First-principles data

crystal; symmetry; case; method; remark; result
amorphous SiO2 with 4.1 OH per nm²; -; "band of the antisymmetric Si-O stretch of O bonded to two Si (mixed with the rock of CH3 bonded to N; antisymmetric N-C stretch of CH3 bonded to N; one mode per cell) at the reacting site after the step O-H* + SiMe2(NMe2)2 → O-SiMe(NMe2)2* + CH4, 1.5 nm² cell"; rev-vdW-DF2; "one small patch, and a learned potential made the glass; the product may have lower forms"; average bond length for the stretching mode 1.627 Å
HfZrO₄; P1̄, #2; Sc-on-Hf substitution (Sc_Hf), an ordered alloy; DD-RSH-CAM; "a further charge may be stable; this method missed its lab check"; "most positive stable charge state 1 e; lowest charge state that is stable -1 e"
slab of GaN with SiO₂-covered polar faces; -; "Si atom (bonded to 2 O at 1.57 to 1.67 Å, 1 N at 1.80 Å and 1 Si at 2.37 Å; 1.5 Å from the defect's centre; 1.0 Å into the amorphous SiO2 from the interface at the N face (000-1) of GaN) at an O vacancy (charge 0; 1.3 Å into the amorphous SiO2 from the interface at the N face (000-1) of GaN) in a stack"; HSE06 ΔSCF; "atoms' shifts narrowly missed their lab check; one small model of the interface; the frozen core made Si's shifts 12% too large in test molecules"; ΔE_B(Si 2p) relative to the same atom in the defect-free system -0.82 eV
amorphous In-Ga-Zn oxide (In:Ga:Zn = 1:4:1); -; "Ga atom (bonded to 4 O; 3.32 Å from the defect) at interstitial H (charge +1; as a hydroxyl; nearest metals Ga at 2.4 Å, In at 2.8 Å, Ga at 2.8 Å, Ga at 3.0 Å and In at 3.1 Å)"; HSE06 on r2SCAN geometries; "such values missed their lab check; a learned potential made the glass"; ⁷¹Ga quadrupolar coupling constant C_Q 21.1 MHz
NaCl; Fm-3m; in tension along [111], other stresses relaxed; DFT (r2SCAN); -; "Na-Cl bond length (most elongated bond of this type) under a tensile strain of 0% 2.799 Å; Na-Cl bond length (most elongated bond of this type) under a tensile strain of 1% 2.803 Å; Na-Cl bond length (most elongated bond of this type) under a tensile strain of 2.5% 2.810 Å; Na-Cl bond length (most elongated bond of this type) under a tensile strain of 5% 2.823 Å; Na-Cl bond length (most elongated bond of this type) under a tensile strain of 7.5% 2.839 Å; Na-Cl bond length (most elongated bond of this type) under a tensile strain of 10% 2.856 Å"
Aurivillius-phase SrBi₂Ta₂O₉; Cmc2₁, #36; B-on-O substitution (B_O), on the 8b site with 1 Ta neighbours at a mean 1.89 Å; hybrid DFT (HSE06); "a charge may not be stable; an unsure finite-size correction; the host's gap is unsure"; "charge-state transition level (5+/3-) referenced to the VBM 3.61 eV; charge-state transition level (5+/3-) under the CBM 0.15 eV"
3C-SiC; F-43m; B on C's site next to B on Si's site, 3C polytype, charge +1, C3v symmetry; RPBE at r2SCAN's lattice; may depend on the cell's size and k-points; "⟨d(B–C)⟩ over 3 C neighbours of the defect B closest to C 1.643 Å; ⟨d(B–Si)⟩ over 3 Si neighbours of the defect B closest to Si 1.953 Å"
bare Ni(111); -; "surface Ni atom (bonded to 9 Ni, and to Cl of the adsorbate; level with the adsorbate-free surface's top heavy atom; one of 3 alike) beside reacted MoO2Cl2 (split into ClMoO2 (on Ni) and Cl (on Ni)), coverage 1.20 per nm²"; r2SCAN on r2SCAN+rVV10 geometries; other products may be lower; "ground-state partial charge on Ni from Bader analysis 0.12 e; atoms-in-molecules (AIM) charge on Ni with the core vacancy present and its charge counted 0.25 e; ground-state μ_spin(Ni) 0.75 μ_B; Ni atomic spin moment (core-hole state) -0.04 μ_B; max–min spread in initial-state Ni 2p3/2 chemical shifts among like atoms 0.07 eV"
a-InGaZnO₄; -; "O atom (bonded to 3 In and 1 Zn; to 2 In and 2 Zn without the defect; 2.92 Å from the defect) at an O vacancy with one H 4.2 Å away (charge -1; as H on metal; the missing O was bonded to 2 In, 1 Ga and 1 Zn; the metals nearest to the vacant site are In at 1.6 Å, In at 2.0 Å, Zn at 2.2 Å, Ga at 3.3 Å and Ga at 3.4 Å)"; HSE06 on r2SCAN geometries; "such values missed their lab check; a learned potential made the glass; metals trap two of the electrons, and in HSE06 such forms are almost never as stable as charge +1"; NQCC C_Q for ¹⁷O -2.47 MHz
reaction Ru(C6H6)(chd)* → Ru(cyclo[CCHCHCHCHCH])(chd)* + H* on Al-terminated RuAl(100) precovered with 6.2 CH3 per nm²; -; 1.61 nm² cell, chd: 1,3-cyclohexadiene; harmonic transition-state theory on rev-vdW-DF2; "this method missed its lab check on clean surfaces' barriers; the barrier may be too high, as the path starts above the reactants' lowest state; may be too fast, as any rise to the separated fragments isn't counted"; "log10 k_fwd (s⁻¹) at 200 °C -9.4; log10 k_fwd (s⁻¹) at 300 °C -5.6; log10 k_fwd (s⁻¹) at 400 °C -2.9; log10 of the reactive sticking coefficient at 300 °C, neglecting site blocking by the layer -16.9"
dissociation of adsorbed CH₃C(CH₃)NCCH₃ into adsorbed CH₃C(CH₃)N and CH₃C on the Al-terminated NiAl(100) surface; -; -; r2SCAN+rVV10//rev-vdW-DF2; "the same calculation in rev-vdW-DF2 missed its lab check; a structure isn't fully relaxed"; activation barrier relative to the adsorbed reactant 0.55 eV
In adatom on Os(0001); -; -; r2SCAN+rVV10; -; "nearest-neighbor Os distance at the lowest-energy site 2.81 Å; adsorption height at the most stable site, measured from the clean surface's topmost atom 2.28 Å; Bader charge q in the most favorable site 0.45 e; size of the adatom's Hirshfeld spin moment at its lowest-energy binding site 0.00 μ_B; energy of the hcp hollow relative to the fcc hollow -0.078 eV"